[HSE06+D3(BJ)//r2SCAN+rVV10] isolated Ir atom on a single WS2 layer, no reaction with the surface (remark: the same calculation in r2SCAN+rVV10 missed its lab check): energy gain on adsorption of an isolated atom, E(slab) + E(free atom) − E(adatom/slab) = 2.74 eV
[PBEsol] Dy-doped m-HfO2 (P21/c), 12.5 cat% Dy, with 3.12% compensating O vacancies, cell and ions relaxed to zero stress, single Hf28Dy4O62 SQS cell: one third of the trace of the static dielectric tensor at fixed strain = 18.1, smallest eigenvalue of the static ε_r tensor at zero strain change = 15.6, intermediate principal clamped static permittivity ε^S = 18.5, highest principal static k value at fixed strain = 20.2
[r2SCAN+rVV10] dehydrated surface of amorphous SiO2 bearing strained, exposed Si centers and 1.4 free OH groups per square nanometer, reaction Ge2H6 → Ge2H5* + H* (with the H going to the surface's O, opening one of the surface's Si-O bonds), A = 1.45 nm² per cell (remark: one patch of a glass that a learned potential made; the slab has a lower form): H–O separation at the saddle point for the bond that forms = 1.33 Å, Ge–Si separation at the saddle point for the bond that forms = 2.64 Å, Ge–H separation at the saddle point for the bond that breaks = 1.79 Å, O–Si separation at the saddle point for the bond that breaks = 1.95 Å, minimum possible magnitude of the transition state's imaginary frequency = 1067 cm⁻¹
[RPBE ΔSCF on r2SCAN+rVV10 geometries] Ru(0001), with a quarter layer of O in hcp hollows (2×2), Cl atom (in BCl2; bonded to B) of reacted BCl3 (split into BCl2 (on O and Ru) and Cl (on Ru)), coverage 0.99 per nm² (remark: not checked against measurements; other products may be lower): Cl 2p3/2 binding energy shift relative to Cl bonded to B in gas-phase BCl3 (work function of the adsorbate-free surface added) = -2.11 eV
[RPBE + a wind-force scattering model] Au (Fm-3m, cubic), hop of a single Ta impurity into an adjacent Au vacancy, jump vector (0, 0.5, 0.5) in fractional coordinates, jump length 2.92 Å (remark: the same calculation in r2SCAN missed its lab check; may depend on the cell's size): electromigration wind-force coefficient K, Z*_wind × ρ, with j parallel to the jump vector (negative = force in the direction of electron flow) = -734 μΩ·cm
[r2SCAN+rVV10] β-Si3N4(0001) surface with 6.0 NH2 groups and 6.0 NH groups per nm², etch step (*N)2(*NH)Si(CF3) + HF(g) → (*N)2SiF(CF3) + *NH2 (HF breaking the Si-N back bond (to *NH)), simulation cell of 1.50 nm²: pre-reaction highest occupied energy level of the slab with respect to vacuum = -4.63 eV, slab LUMO energy vs. vacuum before the reaction step = -0.63 eV, out-of-plane dipole change per cell with the reaction products still adsorbed (relative to the surface before reaction, positive outwards) = -0.12 e Å
[r2SCAN+rVV10] anatase TiO2 with 2 Al for Ti and 2 Sb for Ti in 8 formula units, lowest arrangement found, stress-free, space group C2/m (remark: not checked against measurements): smallest of the lattice parameters a, b and c = 3.751 Å, median cell edge length = 3.788 Å, longest unit-cell edge = 9.584 Å, formula unit volume V_fu = 34.04 Å³, maximum atomic displacement from ideal positions = 0.07 Å
[r2SCAN+rVV10] isolated Mg atom on substrate-free 1T-SnS2 single layer with a cross-layer S vacancy pair on nearest-neighbour top and bottom sites, as adsorbed (remark: this method missed its lab check): distance from the sheet's mid-plane = 2.22 Å
[r2SCAN+rVV10] amorphous Al2O3 at 7.2 OH per nm² with surface O-WCl4* formed via O-H* + WCl5 → O-WCl4* + HCl, H2 adsorbed, A = 1.11 nm² per cell (remark: one patch of a glass that a learned potential made; the precursor's own reaction is doubtful; the slab has a lower form): supercell dipole moment change due to adsorption, positive when the positive end points to the vacuum = 0.07 e Å, shift in the adsorption energy due to zero-point vibrations = 0.10 eV, harmonic-limit adsorption entropy at 250 °C, 1 bar = -99 J/(mol K)
[r2SCAN+rVV10] In_3 on Si(100)-(2×1) fully terminated by H at one H per dimer atom, energetically preferred flat adsorption geometry (remark: the flat form isn't level): closest In···In contact within the cluster = 3.10 Å, shortest distance to a surface H atom = 2.10 Å, net atomic charge summed over the cluster, Bader method = 0.89 e, net spin magnetization of the cluster by Hirshfeld partitioning = 0.7 μB, adhesion energy from a single-point free-cluster reference at the supported geometry (positive if bound) = 1.48 eV
[r2SCAN+rVV10] Ca-Zr co-doped wurtzite Al0.75Sc0.25N with 8.33% Ca and 8.33% Zr on the cation sites, cell and ions relaxed to zero stress, single Al28Sc12Zr4Ca4N48 SQS cell: effective coordination number around Ca = 4.0, average length of bonds to Ca = 2.274 Å, effective coordination number around N = 3.6, average length of bonds to N = 1.962 Å
[ωB97X-D3(BJ)] gaseous MgCl(NH2)⁺, doublet, cation of: amidochloromagnesium: zero-point energy = 0.676 eV, harmonic frequency of the softest vibrational mode = 60 cm⁻¹, highest harmonic vibrational frequency = 3514 cm⁻¹
[LAK on r2SCAN geometries] SnO2 (tetragonal, P42/mnm) with 6.25% P occupancy of the Sn site (1.7×10²¹ cm⁻³), periodic charge-neutral doping, pristine r2SCAN lattice constants, SOC not included (remark: the same calculation in HSE06 missed its lab check): computed shift in bandgap energy from the undoped to the doped crystal (host-like band edges) = -0.511 eV
[ωB97M-V//ωB97X-D3(BJ)] gas-phase dissociation CuH(vtms) → Cu(vtms) + H, vtms: vinyltrimethylsilane (remark: not checked against measurements): ΔE_diss(0 K) = 3.57 eV
[HSE06] interstitial O near the interface of amorphous HfO2 on amorphous InGaZnO4, 3.9 Å into the amorphous HfO2 from interface 1, bonded to 3 Hf + 1 O at charge +2, bonded to 3 Hf at charge -2 (remark: one site in one model; one charge is only metastable; the glass itself may hold the carrier; not converged with the cell's size; this method missed its lab check; includes rebonding): ΔQ (0/-1) = 35.6 amu^½ Å
[TASK] oxygen vacancy complexed with 2 H in the vicinity of the interface of amorphous Al2O3 with bixbyite-type In2O3(001), in the bixbyite In2O3 region, d = 4.7 Å from interface 1 (remark: one site in one model; a metastable level in HSE06; the passivant doesn't stay bonded at the defect; the same calculation in HSE06 missed its lab check): ε(+4/+3) − E_VBM of bixbyite In2O3 = 2.02 eV, ε(+3/+2) − E_VBM of bixbyite In2O3 = 0.31 eV
[LAK on r2SCAN geometries] amorphous In-Ga-Zn-O (In:Ga:Zn = 1:1:2), In atom (neighbours O at 2.01, 2.10, 2.21, 2.23 and 2.28 Å; nearest metal Zn at 3.01 Å; 2.24 Å from the defect) at an O vacancy (charge +1; the missing O was bonded to 1 In, 1 Ga and 2 Zn; nearest metals Zn at 1.9 Å, Zn at 1.9 Å, In at 2.2 Å, Ga at 2.9 Å and Ga at 3.6 Å) (remark: not checked against measurements; a learned potential made the glass; it may ionize in a larger cell; the isotropic part lacks core polarization; this form is never the stable one in HSE06): ¹¹⁵In Fermi contact hyperfine coupling = 113 MHz, weakest principal hyperfine coupling to the indium-115 nucleus = 92.0 MHz, intermediate-magnitude principal value of the ¹¹⁵In hyperfine tensor = 98.0 MHz, largest-magnitude principal value of the ¹¹⁵In hyperfine tensor = 149 MHz
[PBE0-D3(BJ)//ωB97X-D3(BJ)] the gas-phase dissociative ionization e⁻ + ZnH(OtBu) → Zn(OtBu)⁺ + H + 2 e⁻ (remark: not checked against measurements): thermochemical threshold at 0 K = 11.28 eV
[HISS] Ge dangling-bond defect of the Ge_2O≡Ge type near the interface of Al2O3 on Ge(001), 0.3 Å into the Ge from interface 2, the lower (001) face of Ge against Al2O3, total charge +1, reaction: Ge-H → bare Ge + H in a nearby bond (remark: one path at one site in one model; a route with other bond changes is lower; a carrier stays in the bands, so the reacting atoms have another charge; not checked against measurements): E_TS − E_IS = 2.18 eV, backward barrier = 0.45 eV
[harmonic transition-state theory on r2SCAN+rVV10//rev-vdW-DF2] *Hf(NH3)Cl2 → *Hf(NH2)Cl2 + *H on the Hf/N-terminated HfN(100) facet (remark: the same calculation in rev-vdW-DF2 missed its lab check on barriers; the program warned about an electronic state; the barrier may be too low, as DFT didn't follow the whole path): log10 of the forward rate coefficient in s⁻¹ at 200 °C = 6.7, log10 of the forward rate coefficient in s⁻¹ at 300 °C = 7.6, log10 of the forward rate coefficient in s⁻¹ at 400 °C = 8.3, log10 k_b (s⁻¹ per site, unit coverages) at 300 °C = -3.4
[r2SCAN+rVV10] La-doped m-ZrO2 (P21/c), 12.5 cat% La, with 3.12% compensating O vacancies, ε_xx = ε_yy = +2% referred to the polar phase's (001) plane, this phase's own lowest-energy orientation, one SQS realization, Zr28La4O62: unit-cell volume per cation site = 36.42 Å³, mean of the two in-plane normal stresses (positive in tension) = -0.3 GPa
[ωB97M-V/SMD//B3LYP-D4] the aqueous cleavage of the Si-Cl bond of Si(OSiH3)2(OH)-Cl (a cluster model of SiO2 with leftover Cl) by acid hydrolysis with H3O⁺, 3 further explicit waters, etchant at 1 mol/L, associative path (remark: this method missed its lab check; probably too high, as the hydronium must stay beside the bond): gas-phase electronic energy component of the Gibbs free energy of activation at 25 °C = 90.7 kJ mol⁻¹, continuum solvation correction ΔΔG_solv to the free-energy barrier at 25 °C = -98.6 kJ mol⁻¹, zero-point correction to the Gibbs free energy barrier at 25 °C = 12.9 kJ mol⁻¹, finite-temperature enthalpy correction to the Gibbs free energy barrier (without ZPVE) at 25 °C = -8.1 kJ mol⁻¹, activation entropy term −TΔS‡ at 25 °C = 72.6 kJ mol⁻¹
[ωB97M-V//ωB97X-D3(BJ)] gaseous GeEt2, name: diethylgermanium: ΔE for cation relaxation from the neutral equilibrium structure = -0.43 eV, energy of the optimised anion relative to the vertically formed anion = -0.08 eV
[PBEsol] Ti (P6_3/mmc, hexagonal), phosphorus atoms randomly occupying titanium lattice sites, c = 12.0/100 per lattice site (remark: the lattice partly rebuilt itself on relaxing; a cell changed shape, which a film might not allow): minimum interatomic distance r_min for P-P pairs = 2.81 Å, d_min(P–Ti) = 2.34 Å, minimum interatomic distance r_min for Ti-Ti pairs = 2.43 Å
[scalar-relativistic r2SCAN] pair of neutral F and Ca atoms in vacuum, lowest-lying state found, rV(r)/(Z_1Z_2) in atomic units (remark: not checked against measurements): V(r)/[Z₁Z₂e²/(4πε₀r)] at a separation of 0.4 Å = 0.130, V(r)/[Z₁Z₂e²/(4πε₀r)] at a separation of 0.45 Å = 0.110, V(r)/[Z₁Z₂e²/(4πε₀r)] at a separation of 0.5 Å = 0.0909, V(r)/[Z₁Z₂e²/(4πε₀r)] at a separation of 0.6 Å = 0.0596, V(r)/[Z₁Z₂e²/(4πε₀r)] at a separation of 0.7 Å = 0.0387, V(r)/[Z₁Z₂e²/(4πε₀r)] at a separation of 0.8 Å = 0.0255
[HSE06] 4H-SiC, vanadium-on-Si substitution, k configuration on the Si sublattice, M(q = 0) = 1 μ_B, M(q = -1) = 2 μ_B: ΔQ (0/-1) = 0.61 amu^½ Å, largest atomic displacement between the 0 and -1 charge states = 0.07 Å
[LC-ωPBE-D3(BJ)/SMD//B3LYP-D4] water-induced Si–N bond scission in aqueous Si(OH)3-NHBH2 (a molecular model of SiBN), in neat water with 3 additional explicit waters, associative route (remark: this method missed its lab check): ΔG(separated reactants → reactant complex) at 25 °C = 16.0 kJ mol⁻¹, relative Gibbs energy of the intermediate adduct (25 °C, separated reactants taken as zero) = 95.5 kJ mol⁻¹, Gibbs free energy of TS2 (Si–N bond cleavage with H transfer) relative to the separated reactants at 25 °C = 109.4 kJ mol⁻¹, free energy of the product complex with respect to the isolated reactants at 25 °C = -25.9 kJ mol⁻¹
[PBE0-D3(BJ)//ωB97X-D3(BJ)] gaseous NiCl2, name: nickel dichloride (remark: not checked against measurements; a ground state's spin is unsure): first adiabatic ionization energy = 11.26 eV
[a collision-limit estimate on PBE0-D3(BJ)] gas-phase reaction SnCl2(NH3) → SnCl2 + NH3 (remark: not checked against measurements): log10(k∞,max/s⁻¹) at 200 °C = 6.9, log10(k∞,max/s⁻¹) at 300 °C = 8.6, log10(k∞,max/s⁻¹) at 400 °C = 9.8
[optB88-vdW//rev-vdW-DF2] the reaction CH3CHCH* → CH3CCH* + H* on N/Ti-terminated TiN(100) (remark: not checked against measurements): Δ_rE for separately adsorbed species = 1.38 eV
[PBEsol] the asymmetric 78° grain boundary (1 -2 11)/(6 1 -11) in Os2Al3-type Ru2Al3 (remark: not checked against measurements): grain-boundary energy γ_GB = 1.5 J m-2
[HSE06 on r2SCAN geometries] InGaZnO4 in a low-density amorphous state at 5.24 g/cm³, O atom (bonded to 1 In, 1 Ga and 1 Zn; 3.03 Å from the defect) at an O vacancy holding two H (charge +2; as one H on metal and a hydroxyl; the missing O was bonded to 2 Ga and 1 Zn; nearest metals Ga at 1.9 Å, Ga at 1.9 Å, Zn at 2.6 Å, In at 3.6 Å and Ga at 3.8 Å) (remark: such values missed their lab check; a learned potential made the glass): ¹⁷O C_Q = 5.70 MHz